With HSE, we obtain for O on P's site next to interstitial H in zinc-blende InP (F-43m) (charge +1, spin 1/2, about C3v symmetry) (remark: this charge is never the stable one) a total hydrogen spin population of 0.26 electrons, a total indium spin population of 0.38 electrons, a total oxygen spin population of 0.06 electrons and a total phosphorus spin population of 0.31 electrons.
With r2SCAN on HSE06 geometries, we obtain for the Hf–H complex (Hf$_\text{Y}$–H$_\text{i}$) in bixbyite Y$_2$O$_3$ (defect charge -1, S = 1/2, Y position (6 × O, d$_{avg}$ = 2.28 Å), ~C1 point symmetry) a total hydrogen spin population of 0.00 electrons, a total hafnium spin population of 0.00 electrons, a total oxygen spin population of 0.39 electrons and a total yttrium spin population of 0.61 electrons.
With DD-PBE0 on HSE06 geometries, we obtain for the N–H complex (N$_\text{O}$–H$_\text{i}$) in cubic MgO (Fm$\bar{3}$m, #225) (net charge +1, electron spin 1/2, roughly Cs local symmetry) a total hydrogen spin population of 0.05 electrons, a total magnesium spin population of 0.02 electrons, a total nitrogen spin population of 0.73 electrons and a total oxygen spin population of 0.20 electrons.